Calculated properties

Within DFT-r2SCAN, diffusion of interstitial oxygen in Au in Fm-3m, cubic (at the highest saddle for diffusion in three dimensions, O next to 6 Au) is found to have a ħω of O (softer of two modes perpendicular to the path, fixed host) of 44 meV and an upper local-mode energy ħω_⊥ of oxygen transverse to the path (frozen host) of 44 meV. Oxygen in an interstitial position in Ni3Si in Pm-3m, cubic (most stable site, O next to 1 Si and 3 Ni) was studied in DFT-r2SCAN, where its smallest ħω of the three localized O modes in a rigid host lattice equals 71 meV, its O vibrational energy ħω (middle of three modes, frozen host lattice) equals 71 meV and its highest vibrational mode energy ħω of O (host atoms fixed) equals 85 meV. One O atom captured by the Sc monovacancy in ScAl3 in Pm-3m, cubic (O next to 3 Al) was studied in DFT-r2SCAN, where its smallest ħω of the three localized O modes in a rigid host lattice equals 32 meV, its O vibrational energy ħω (middle of three modes, frozen host lattice) equals 72 meV and its highest vibrational mode energy ħω of O (host atoms fixed) equals 72 meV. Within DFT-r2SCAN, O migration by the interstitial mechanism in NbAl3 in I4/mmm (at the highest saddle for diffusion within the (001) plane, O next to 3 Al) is found to have a ħω of O (softer of two modes perpendicular to the path, fixed host) of 46 meV and an upper local-mode energy ħω_⊥ of oxygen transverse to the path (frozen host) of 90 meV. Within DFT-r2SCAN, interstitial O in TiSi2 in Fddd (another low site, O next to 2 Si, 1.26 Å from the nearest ideal Si site) is found to have a smallest ħω of the three localized O modes in a rigid host lattice of 33 meV, an O vibrational energy ħω (middle of three modes, frozen host lattice) of 41 meV and a highest vibrational mode energy ħω of O (host atoms fixed) of 95 meV. Within DFT-r2SCAN, diffusion of interstitial oxygen in AlTi in P4/mmm, tetragonal (at the highest saddle for diffusion within the (001) plane, O next to 4 Al and 2 Ti) (remark: run without spin, though r2SCAN would give the crystal moments) is found to have a ħω of O (softer of two modes perpendicular to the path, fixed host) of 41 meV and an upper local-mode energy ħω_⊥ of oxygen transverse to the path (frozen host) of 56 meV. Diffusion of interstitial oxygen in AlNi in Pm-3m, cubic (at the highest saddle for diffusion in three dimensions, O next to 3 Al and 2 Ni) was studied in DFT-r2SCAN, where its ħω of O (softer of two modes perpendicular to the path, fixed host) equals 56 meV and its upper local-mode energy ħω_⊥ of oxygen transverse to the path (frozen host) equals 74 meV. Interstitial O in W in Im-3m (most stable site, O next to 4 W) was studied in DFT-r2SCAN, where its smallest ħω of the three localized O modes in a rigid host lattice equals 53 meV, its O vibrational energy ħω (middle of three modes, frozen host lattice) equals 84 meV and its highest vibrational mode energy ħω of O (host atoms fixed) equals 97 meV. Within DFT-r2SCAN, O trapped at a vacancy of N in HfN in Fm-3m (O next to 6 Hf) is found to have a smallest ħω of the three localized O modes in a rigid host lattice of 43 meV, an O vibrational energy ħω (middle of three modes, frozen host lattice) of 43 meV and a highest vibrational mode energy ħω of O (host atoms fixed) of 43 meV. O bound to a monovacancy in Co in Fm-3m, cubic (ferromagnetic, O next to 5 Co) was studied in RPBE, where its smallest ħω of the three localized O modes in a rigid host lattice equals 31 meV, its O vibrational energy ħω (middle of three modes, frozen host lattice) equals 56 meV and its highest vibrational mode energy ħω of O (host atoms fixed) equals 56 meV. Within DFT-r2SCAN, diffusion of interstitial oxygen in Al3Ni2 in P-3m1, trigonal (at the highest saddle for diffusion within the (001) plane, O next to 2 Al and 1 Ni) is found to have a ħω of O (softer of two modes perpendicular to the path, fixed host) of 46 meV and an upper local-mode energy ħω_⊥ of oxygen transverse to the path (frozen host) of 84 meV.